DFT results

Q: What does DFT-PBE give for KLaSi4 (Pmmm) (+1% biaxial strain in the (100) plane) (remark: doubtful)?
A: The ΔE vs. the undeformed cell is 1.218 meV per atom.

Task: estimate the DFT (r2SCAN) result for ordered Ge$_{0.25}$Si$_{0.75}$O$_{2}$ (C2/m) (+0.5% biaxial strain in the (100) plane).
Answer: computed VBM–CBM gap 4.22 eV

Q: What does r²SCAN+D3(BJ) give for ordered YBiSe$_{1.5}$Te$_{1.5}$ (Cm) (-4.5% biaxial strain in the (100) plane, other dimensions held)?
A: The ΔE vs. the undeformed cell is 42.81 meV per atom and the mean biaxial stress (tension positive) is -5.302 GPa.

Q: What does DFT (r2SCAN) give for intermetallic Mn$_{5}$PtNi$_{4}$ (P4/mmm)?
A: The volume per atom is 12.9 A^3/atom.

Q: What does DFT-PBEsol give for Hf$_{2}$SiC$_{3}$ (Cm) (on the lattice of Ge2SiC3)?
A: The average DOS within approximately ±0.2 eV of the Fermi level is 0.557 states/eV per atom.

Task: estimate the DFT (r2SCAN) result for VSiC2 (P3m1) (remark: without LO-TO splitting).
Answer: maximum zone-center phonon frequency (no LO-TO splitting) 819 1/cm

Task: estimate the DFT-PBE result for the zinc hafnium tin oxide Zn$_{2}$HfSnO$_{6}$ (R3) (-1.5% uniaxial strain along [0001], other dimensions held).
Answer: electron effective mass 0.29 m₀

Q: What does DFT-PBEsol give for the rhodium cobalt arsenide RhCoAs (Pnma) (+3.6% uniaxial strain along [010], other dimensions held)?
A: The magnetic moment is 0.15 Bohr magnetons per atom.

Q: What does DFT-PBEsol give for a sheet of ordered Bi$_{2}$Se$_{1.5}$S$_{1.5}$?
A: The E$_{vac}$ − E$_{CBM}$ is 3.84 eV.

Q: What does PET-MAD-S 1.6 (machine-learned potential) give for the iridium platinum nickel silicide IrPt$_{2}$Ni$_{5}$Si$_{8}$ (Pm) (+2.4% biaxial strain in the (001) plane)?
A: The volume per atom is 13.5 A^3/atom.

Task: estimate the DFT (LDA) result for Zn2SSe (Cm).
Answer: electron effective mass 0.13 m₀

Task: estimate the DFT-PBE result for the palladium cadmium selenide Pd$_{5}$CdSe (P4/mmm).
Answer: average DOS within approximately ±0.2 eV of the Fermi level 0.280 states/eV per atom